Compound	Symmetry	System	Theory	Remark	Result
gas-phase dissociative ionization e⁻ + GaBr3(NHMe2) → GaBr2(NHMe2)⁺ + Br + 2 e⁻	-	-	PBE0-D3(BJ)//ωB97X-D3(BJ)	not checked against measurements	thermodynamic energy threshold E_thr at 0 K 10.13 eV
clean molybdenum (110) surface	-	reaction [C4H7O]* + Mo(NtBu)2(NMe2)2 → NMe2* + [C4H7O]Mo(NtBu)2(NMe2)* (Mo(NtBu)2(NMe2)2 = bis(tert-butylimido)bis(dimethylamido)molybdenum) at a full inhibitor layer of butanal (bound by butanal → C4H7O* + ½ H2; 5.9 per nm²), 1.54 nm² slab cell, gas phase at 10 Pa	transition-state theory on rev-vdW-DF2//r²SCAN+rVV10	not checked against measurements; a structure isn't fully relaxed; from a constrained structure, not a true saddle; with estimated vibrations	log10(k/s⁻¹) from the adsorbed state at 250 °C -50.6
gaseous HfCp(NH2)2	-	name: diamido(cyclopentadienyl)hafnium	ωB97M-V without VV10//ωB97X-D3(BJ)	not checked against measurements	static isotropic electronic polarizability α_iso 17.7 Å³
bilayer of a-Al₂O₃ on top of a-In₃GaZn₂O₈	-	O atom (bonded to 2 Al at 1.75 to 1.77 Å and 1 Ga at 2.17 Å; 4.9 Å from the defect's centre; 1.8 Å into the amorphous Al2O3 from the interface) at an O vacancy (charge 0; 2.8 Å into the amorphous In3GaZn2O8 from the interface) in a stack	HSE06 ΔSCF	atoms' shifts narrowly missed their lab check; one small model of the interface; includes a wider rearrangement of the stack	O 1s binding energy shift with respect to the same atom without the defect 1.09 eV
N(CH₃)₂ on Si-terminated NiSi₂(111)	-	-	optB88-vdW//rev-vdW-DF2	the same calculation in rev-vdW-DF2 missed its lab check	formation energy relative to CH₄(g), NH₃(g) and H₂(g) 0.78 eV
shorted thin-film capacitor of wurtzite-structured Al₀.₇₅Y₀.₂₅N(0001) with Nb-terminated NbN(111) as top and bottom electrodes	-	abrupt-interface single-domain slab with 8 cation planes, minority cations forming ordered zigzag chains, film lattice imposed in plane on NaCl-structure NbN, polarization directed toward higher plane numbers	r²SCAN+rVV10	not checked against measurements; the electrode is strained by up to 7.4%; an electrode reconstructed	out-of-plane polar displacement of cations relative to anions in cation layer 7 0.59 angstrom; out-of-plane polar displacement of cations relative to anions in cation layer 8 0.56 angstrom
bismuth-doped 3C-SiC (F-43m) with [Bi_C] = 7.6×10²⁰ cm⁻³ (1.56% of that sublattice)	-	periodically repeated neutral dopants, lattice constants fixed at the undoped r2SCAN values, no SOC	HSE06 on r²SCAN geometries	not checked against measurements	rms electron–defect scattering matrix element of the dopant multiplied by supercell volume Ω, for q = 1.44 Å⁻¹ at 0.00 eV from the conduction band edge 200 eV Å³
dissociative electron attachment to gas-phase CH₂SiH₃ producing SiH₃⁻ and CH₂	-	parent molecule: silylmethyl radical	ωB97M-V//ωB97X-D3(BJ)	not checked against measurements	thermodynamic energy threshold E_thr at 0 K 2.77 eV
wurtzite Al0.67Sc0.33N with Zn on 2.08% of the cation sites and Hf on 2.08% of the cation sites	-	stress-free, one quasi-random Al30Sc16HfZnN48 cell	r²SCAN+rVV10	this method missed its lab check	high-frequency dielectric constant perpendicular to the c axis 5.06; electronic contribution-only relative permittivity ε_∞,33, 3 ∥ c 5.33
MgO	Fm-3m	vacancy of Mg, charge +2, spin 2, about D4h symmetry, nucleus: Mg with 6 O at 2.00 to 2.25 Å, 2.25 Å from the atom with the most spin, mean of 4 alike	r²SCAN on HSE06 geometries	HSE06, which gave the structure, may spread the hole too far	²⁵Mg nuclear quadrupole coupling constant 3.85 MHz; integrated spin magnetization in the atom's Voronoi volume 0.004 electrons
gaseous CuF2	-	name: copper difluoride	binary-encounter-Bethe (BEB) theory on Hartree-Fock orbitals with an ωB97M-V threshold	not checked against measurements; Hartree-Fock's electronic state may differ from DFT's	maximum total electron-impact ionization cross section 4.93 Å²; electron energy at which the ionization cross section peaks 126 eV
charge-compensated Al/Ce co-doped polar orthorhombic Hf₀.₅Zr₀.₅O₂ (Pca2_1) with Al on 12.5% and Ce on 6.25% of cation sites and vacancies on 3.12% of O sites	-	stress-free, Hf₁₃Zr₁₃Al₄Ce₂O₆₂ SQS supercell, one configuration	r²SCAN+rVV10	-	crystal volume per cation-sublattice site 33.26 Å³; average polar anion displacement relative to the fluorite structure 0.205 angstrom
α-alumina	-	oxygen divacancy (V_O–V_O), global-minimum configuration found for each charge state	r²SCAN	not checked against measurements	V_rel (q = +1, E_F = VBM) 0.1 Å³; defect relaxation volume in charge state +1 at E_F = E_CBM 8.0 Å³
reaction AlCpCl2* → AlCpCl* + Cl* on Al/Ni-terminated NiAl(110)	-	-	harmonic transition-state theory on rev-vdW-DF2	this method missed its lab check on barriers	lg(k_fwd/s⁻¹) at 200 °C 9.3; lg(k_fwd/s⁻¹) at 300 °C 10.0; lg(k_fwd/s⁻¹) at 400 °C 10.4; log10 of the reverse rate constant in s⁻¹ at 300 °C, per site at unit coverages 11.7; log10 γ at 300 °C, γ = reaction probability per gas-surface collision 0.0
(111)-oriented bixbyite In₂O₃ with 5.1 oxygen atoms per nm² of its clean surface exchanged for bromine at 2 Br per O	-	reaction O(surface) + 2 HBr(g) → 2 Br(surface) + H2O(g), lateral cell area of 1.78 nm²	rev-vdW-DF2//r²SCAN+rVV10	not checked against measurements; a rebuilt layer, which a real surface needn't reach	mean energy of reaction for building up this coverage from zero -1.92 eV; mean energy change of the reaction on going from 3.4 nm⁻² to this coverage -1.11 eV
RP-type layered perovskite Sr₄Ti₃O₁₀	-	(001) film at -0.5% biaxial strain, space group Cmce	DD-PBE0 on r²SCAN+rVV10 geometries	not checked against measurements	theoretical band-gap energy 3.50 eV